First-principles data

At the DFT-LDA level, NaSbF6 (space group Fm-3m) shows an electron effective mass of 0.83 m_0. According to GGA-PBEsol, Mn2Fe3Ni3 (space group R-3m) (remark: doubtful) has an E_f of 0.02 eV per atom.